- polar Pca2₁ phase of Hf0.5Zr0.5O2 with 6.25 cat.% Y and 6.25 cat.% Ta, (001) growth plane, -2% biaxial strain, disorder represented by a single quasi-random Hf14Zr14Y2Ta2O64 supercell: r²SCAN+rVV10 effective coordination number of Y 6.8, mean bond length of Y 2.238 Å, effective coordination number of Hf 6.8, mean bond length of Hf 2.118 Å, effective coordination number of Zr 6.8, mean bond length of Zr 2.129 Å
- Y-doped, O-deficient tetragonal ZrO2 (P42/nmc) with Y on 12.5% of cation sites and compensating vacancies on 3.12% of O sites, +2% biaxial strain relative to the polar phase's (111) plane, lowest-energy orientation for this phase, one Zr28Y4O62 SQS cell: r²SCAN+rVV10 (remark: the tetragonal cell is distorted, and is tetragonal only on average) effective coordination number of Y 7.6, mean bond length of Y 2.348 Å, effective coordination number of Zr 6.5, mean bond length of Zr 2.155 Å, effective coordination number of O 3.4, mean bond length of O 2.174 Å
- orthorhombic Pca2_1 Hf0.5Zr0.5O2 with Y and Ge on 12.5% and 6.25% of the cation sites and compensating V_O on 3.12% of the O sites, relaxed lattice parameters and positions (zero stress), one Hf13Zr13Y4Ge2O62 SQS, no configurational averaging: r²SCAN+rVV10 effective coordination number of Y 6.8, mean bond length of Y 2.283 Å, effective coordination number of Hf 6.4, mean bond length of Hf 2.120 Å, effective coordination number of Zr 6.4, mean bond length of Zr 2.138 Å
- Y-doped polar orthorhombic HfO2 (Pca2₁) with Y on 6.25% of cation sites and charge-compensating vacancies on 1.56% of O sites, relaxed lattice parameters and positions (zero stress), one Hf30Y2O63 SQS, no configurational averaging: r²SCAN+rVV10 effective coordination number of Y 6.4, mean bond length of Y 2.254 Å, effective coordination number of Hf 6.7, mean bond length of Hf 2.129 Å, effective coordination number of O 3.4, mean bond length of O 2.133 Å
- yttrium- and fluorine-doped Hf0.5Zr0.5O2 in the nonpolar Pbcn o-phase (6.25% of cation sites and 3.12% of anion sites, respectively), relaxed lattice parameters and positions (zero stress), one Hf15Zr15Y2O62F2 SQS, no configurational averaging: r²SCAN+rVV10 effective coordination number of Y 5.9, mean bond length of Y 2.228 Å, effective coordination number of Hf 5.8, mean bond length of Hf 2.082 Å, effective coordination number of Zr 5.7, mean bond length of Zr 2.093 Å
- Y-doped polar orthorhombic HfO2 (Pca2₁) with Y on 6.25% of cation sites and charge-compensating vacancies on 1.56% of O sites, (001) growth plane, +3% biaxial strain, disorder represented by a single quasi-random Hf30Y2O63 supercell: r²SCAN+rVV10 effective coordination number of Y 6.3, mean bond length of Y 2.282 Å, effective coordination number of Hf 6.4, mean bond length of Hf 2.140 Å, effective coordination number of O 3.2, mean bond length of O 2.146 Å
- orthorhombic Pca2_1 ZrO2 with Y and Ti on 6.25% and 3.12% of the cation sites and compensating V_O on 1.56% of the O sites, relaxed lattice parameters and positions (zero stress), one Zr29Y2TiO63 SQS, no configurational averaging: r²SCAN+rVV10 effective coordination number of Y 6.8, mean bond length of Y 2.272 Å, effective coordination number of Zr 6.7, mean bond length of Zr 2.144 Å, effective coordination number of Ti 5.6, mean bond length of Ti 1.986 Å
- ZrO2 with the monoclinic P21/c structure, Y acceptors on 6.25% of the cation sublattice, O-site vacancies (1.56%) providing charge compensation, 0% biaxial strain relative to the polar phase's (001) plane, lowest-energy orientation for this phase, one Zr30Y2O63 SQS cell: r²SCAN+rVV10 effective coordination number of Y 6.8, mean bond length of Y 2.267 Å, effective coordination number of Zr 6.6, mean bond length of Zr 2.137 Å, effective coordination number of O 3.4, mean bond length of O 2.142 Å
- Y-doped polar orthorhombic Hf0.5Zr0.5O2 (Pca2₁) with Y on 6.25% of cation sites and charge-compensating vacancies on 1.56% of O sites, +3% biaxial strain relative to the polar phase's (001) plane, lowest-energy orientation for this phase, one Hf15Zr15Y2O63 SQS cell: r²SCAN+rVV10 effective coordination number of Y 6.3, mean bond length of Y 2.277 Å, effective coordination number of Hf 6.5, mean bond length of Hf 2.140 Å, effective coordination number of Zr 6.3, mean bond length of Zr 2.148 Å
- Y/Ta-codoped Hf0.5Zr0.5O2 in the antipolar Pbca phase, 12.5 cation% Y and 12.5 cation% Ta, relaxed lattice parameters and positions (zero stress), one Hf12Zr12Y4Ta4O64 SQS, no configurational averaging: r²SCAN+rVV10 effective coordination number of Y 6.8, mean bond length of Y 2.257 Å, effective coordination number of Hf 6.8, mean bond length of Hf 2.138 Å, effective coordination number of Zr 6.8, mean bond length of Zr 2.148 Å
- HfO2 in the polar orthorhombic Pca2_1 structure with Y replacing 6.25% of the cations and O vacancies on 1.56% (compensating) and 3.12% (uncompensated) of the O sites, relaxed lattice parameters and positions (zero stress), one Hf30Y2O61 SQS, no configurational averaging: r²SCAN+rVV10 (remark: an electronic state is unsure) effective coordination number of Y 6.4, mean bond length of Y 2.256 Å, effective coordination number of Hf 6.5, mean bond length of Hf 2.125 Å, effective coordination number of O 3.4, mean bond length of O 2.130 Å
- tetragonal (P42/nmc) HfO2 with Y on 3.12% of the cation sites and Nb on 3.12% of the cation sites, stress-free, one quasi-random Hf30YNbO64 cell: r²SCAN+rVV10 effective coordination number of Y 7.7, mean bond length of Y 2.295 Å, effective coordination number of Hf 6.6, mean bond length of Hf 2.138 Å, effective coordination number of Nb 4.3, mean bond length of Nb 1.917 Å
- rutile-phase TiO2 containing 2 Y in place of Ti and 1 vacant O site per 8 formula units, lowest-energy config. found, fully strained (101) epi film on IrO2, SG P1: r²SCAN+rVV10 (remark: not checked against measurements; the rutile cell is partly reconstructed) effective coordination number of Y 6.7, largest displacement of Y from its ideal site 0.52 Å, largest displacement of O from its ideal site 0.79 Å
- antipolar orthorhombic (Pbca) HfO2 with Y on 6.25% of the cation sites and F on 3.12% of the anion sites, stress-free, one quasi-random Hf30Y2O62F2 cell: r²SCAN+rVV10 effective coordination number of Y 7.0, mean bond length of Y 2.248 Å, effective coordination number of Hf 6.8, mean bond length of Hf 2.135 Å, effective coordination number of O 3.4, mean bond length of O 2.136 Å
- Y-doped polar orthorhombic HfO2 (Pca2₁) with Y on 12.5% of cation sites and charge-compensating vacancies on 3.12% of O sites, (111) growth plane, 0% biaxial strain, disorder represented by a single quasi-random Hf28Y4O62 supercell: r²SCAN+rVV10 effective coordination number of Y 6.8, mean bond length of Y 2.286 Å, effective coordination number of Hf 6.5, mean bond length of Hf 2.125 Å, effective coordination number of O 3.4, mean bond length of O 2.138 Å
- polar orthorhombic (Pca21) ZrO2 with Y on 6.25% of the cation sites, Ge on 3.12% of the cation sites and compensating vacancies on 1.56% of the O sites, stress-free, one quasi-random Zr29Y2GeO63 cell: r²SCAN+rVV10 effective coordination number of Y 6.7, mean bond length of Y 2.268 Å, effective coordination number of Zr 6.6, mean bond length of Zr 2.141 Å, effective coordination number of Ge 4.0, mean bond length of Ge 1.806 Å